Computed values

At the GGA-PBEsol level, cubic ordered Zr$_3$In$_{0.5}$Al$_{0.5}$ (Pm$\bar{3}$) shows a density of states within about 0.4 eV of the Fermi level of 1.110 states/eV per atom.

According to GGA-PBEsol, Ga$_{Zn}$ in tetragonal Zn$_2$Pt$_2$La (I4/mmm) (10% Ga substitution) has a density of states within about 0.4 eV of the Fermi level of 0.460 states/eV per atom.

According to DFT-LDA, Bi$_{Sn}$ (next to 2 Ge and 2 Sn) in monoclinic ordered Sn$_{0.4}$Ge$_{0.6}$ (C2) (substituted fraction x = 1/12) has a density of states within about 0.4 eV of the Fermi level of 0.151 states/eV per atom.

At the GGA-PBEsol level, Cd$_{Mg}$ (site 1 of 4) in tetragonal AlIn$_2$Mg$_9$ (P4/mmm) (substituted fraction x = 1/36) shows a density of states within about 0.4 eV of the Fermi level of 0.395 states/eV per atom.

According to HSE06 hybrid DFT, Ta4Nb2TiC7 (Cm) has a density of states within about 0.4 eV of the Fermi level of 0.291 states/eV per atom.

At the DFT-LDA level, orthorhombic Al$_2$In$_2$NAs$_3$ (Amm2) shows a density of states within about 0.4 eV of the Fermi level of 0.195 states/eV per atom.

According to BEEF-vdW, Va$_{Ca}$ (q = 0) in tetragonal SnZn$_4$Au$_3$Ca$_2$ (P$\bar{4}$m2) (periodic cell with 30 atoms) has a density of states within about 0.4 eV of the Fermi level of 0.395 states/eV per atom.

At the AM05 level, orthorhombic Au$_6$LuY (Pmm2) shows a density of states within about 0.4 eV of the Fermi level of 0.359 states/eV per atom.

According to r2SCAN meta-GGA, triclinic GaPt$_3$Ba$_3$ (P$\bar{1}$) has a density of states within about 0.4 eV of the Fermi level of 0.427 states/eV per atom.

According to HSE06 hybrid DFT, monoclinic PdCaGe (P2$_1$/c) has a density of states within about 0.4 eV of the Fermi level of 0.314 states/eV per atom.

At the GGA-PBEsol level, S$_{N}$ (site 2 of 5) in rhombohedral TiZrHf$_3$N$_5$ (R3m) (substituted fraction x = 1/20) shows a density of states within about 0.4 eV of the Fermi level of 0.332 states/eV per atom.

According to r2SCAN meta-GGA, Ga$_{Si}$ (next to 1 Hf, 3 Ni, 1 Si and 4 Zr) in monoclinic Ni$_2$ZrHf$_2$Si$_3$ (C2/m) (8.33% Ga substitution) has a density of states within about 0.4 eV of the Fermi level of 0.519 states/eV per atom.

At the GGA-PBEsol level, orthorhombic Sn$_3$InAg$_4$Au$_2$ (Amm2) shows a density of states within about 0.4 eV of the Fermi level of 0.359 states/eV per atom and a highest zone-centre vibration of the computed cell of 153.2 cm⁻¹.

At the HSE06 hybrid DFT level, rhombohedral Sn$_2$Cu$_2$Mg$_2$Sr (R$\bar{3}$m) shows a density of states within about 0.4 eV of the Fermi level of 0.175 states/eV per atom.

At the r2SCAN meta-GGA level, In substituting for Al (4-fold site) in Sr2Pt4CuAl3 (P-4m2) (1 in 12) shows a density of states within about 0.4 eV of the Fermi level of 0.421 states/eV per atom.

At the v2-sregTM level, monoclinic Mo$_2$WTa$_2$Si$_3$ (C2/c) shows a density of states within about 0.4 eV of the Fermi level of 0.491 states/eV per atom.

At the mBEEF level, tetragonal Ir$_4$Fe$_5$ (I4/mmm) (remark: not the ground state) shows a density of states within about 0.4 eV of the Fermi level of 0.973 states/eV per atom, a spin polarisation near the Fermi level of -5.70 % and a largest spin moment on one atom of 3.013 μB.

At the AM05 level, a neutral C vacancy (site 1 of 4) in MoSi3C4 (P1) (32-atom cell) (remark: doubtful: the cells may differ in a second way, such as a distortion that only some of them made, so their differences needn't come from the stated change) shows a density of states within about 0.4 eV of the Fermi level of 0.242 states/eV per atom.

At the r²SCAN+D3(BJ) level, Sc2SiBr2 (C2/m) shows a density of states within about 0.4 eV of the Fermi level of 0.192 states/eV per atom.

At the HISS level, monoclinic InMg$_6$Ba$_2$ (C2/m) shows a density of states within about 0.4 eV of the Fermi level of 0.491 states/eV per atom.

At the GGA-PBEsol level, Co$_{Ni}$ (site 4 of 6) in tetragonal Ni$_{15}$FeMn$_4$ (P4/mmm) (6.67% Co substitution) shows a density of states within about 0.4 eV of the Fermi level of 1.071 states/eV per atom, a spin polarisation near the Fermi level of 7.71 %, a net spin moment of the cell of 23.32 μB and a largest spin moment on one atom of 3.126 μB.

At the MS-PBEl level, orthorhombic Al$_8$Rh$_2$Ti (Immm) shows a density of states within about 0.4 eV of the Fermi level of 0.348 states/eV per atom.

At the HISS level, Si$_{Co}$ (q = 0) in tetragonal CoRuY$_2$Si$_2$ (P$\bar{4}$m2) (periodic cell with 24 atoms) shows a density of states within about 0.4 eV of the Fermi level of 0.427 states/eV per atom.

At the HSE06+D3(BJ) level, a neutral S interstitial in TaSn4S7Se3 (P3m1) (45-atom cell) shows a density of states within about 0.4 eV of the Fermi level of 0.124 states/eV per atom.

At the r²SCAN+D3(BJ) level, Va$_{Se}$ (q = 0) (6-fold site) in rhombohedral Sb$_3$Se$_4$ (R$\bar{3}$m) (periodic cell with 49 atoms) shows a density of states within about 0.4 eV of the Fermi level of 0.239 states/eV per atom.

At the HSE06 hybrid DFT level, Sr$_{La}$ (14-fold site) in hexagonal Pb$_3$AgLa$_5$ (P6$_3$/mcm) (substituted fraction x = 1/20) shows a density of states within about 0.4 eV of the Fermi level of 0.694 states/eV per atom.

At the GGA-PBEsol level, cubic PdCa$_3$Ba (Pm$\bar{3}$m) shows a density of states within about 0.4 eV of the Fermi level of 0.894 states/eV per atom.

At the r2SCAN meta-GGA level, Ga substituting for Al (site 1 of 2) in Mg2Al3B10 (P6/mmm) (16.7% Ga) shows a density of states within about 0.4 eV of the Fermi level of 0.106 states/eV per atom.

According to r2SCAN meta-GGA, Va$_{Sc}$ (q = 0) (site 2 of 2) in tetragonal Pd$_{12}$ZrSc$_3$ (P4/mmm) (periodic cell with 32 atoms) has a density of states within about 0.4 eV of the Fermi level of 0.663 states/eV per atom.

At the HSE06 hybrid DFT level, Si$_{Sn}$ in orthorhombic SnIn$_2$Ba$_5$ (Fmmm) (substituted fraction x = 1/4) shows a density of states within about 0.4 eV of the Fermi level of 0.828 states/eV per atom.

According to HSE06+D3(BJ), trigonal Zr$_2$HfSe$_3$Te$_3$ (P3m1) has a density of states within about 0.4 eV of the Fermi level of 0.171 states/eV per atom.

According to HSEsol, monoclinic Y$_3$GeTe$_2$ (C2/m) has a density of states within about 0.4 eV of the Fermi level of 0.271 states/eV per atom.